{"compound": "NaLiTe", "space_group": "P4/nmm", "system": "carriers: electrons", "method": "PBEsol, with HSE06's band energies", "electron mobility from full matrix elements, along the best axis [cm²/(V s)]": 57, "electron mobility in the basal plane, where the crystal is tetragonal, trigonal or hexagonal [cm²/(V s)]": 46, "electron mobility along c, where the crystal is tetragonal, trigonal or hexagonal [cm²/(V s)]": 57, "weighted electron mobility, the mobility times the density-of-states mass to the power 3/2 [cm²/(V s)]": 32, "momentum relaxation time of electrons [fs]": 13, "size of the Seebeck coefficient with 10¹⁸ electrons per cm³, by that model [μV/K]": 440}